Simulation summary

Q: What does r2SCAN give for CuGaCl4 (space group P-42c, tetragonal)?
A: The maximum longitudinal piezoelectric modulus e is 0.10 C/m², the largest longitudinal piezoelectric modulus d is 5.4 pC/N, the maximum piezoelectric strain constant in shear is 14.7 pC/N, the absolute hydrostatic piezoelectric constant dh is 0.0 pC/N, the longitudinal piezoelectric g constant maximised over direction is 121 mV m/N and the maximum thickness-mode electromechanical coupling coefficient k_t² is 0.8 %.

Task: estimate the r2SCAN result for WN2 (space group P6422, hexagonal).
Answer: maximum longitudinal piezoelectric modulus e 0.00 C/m², largest longitudinal piezoelectric modulus d 0.0 pC/N, absolute hydrostatic piezoelectric constant dh 0.0 pC/N, longitudinal piezoelectric g constant maximised over direction 0.0 mV m/N, maximum thickness-mode electromechanical coupling coefficient k_t² 0.0 % and maximum squared thickness-shear coupling factor 0.2 %